Simulation summary

| formula | space group | case | functional | computed band gap E_g [eV] |
|---|---|---|---|---|
| ordered W0.5Mo0.5Se0.75Te1.25 | No. 6 | -0.75% biaxial strain in the (001) plane | DFT (LDA) | 0.0 |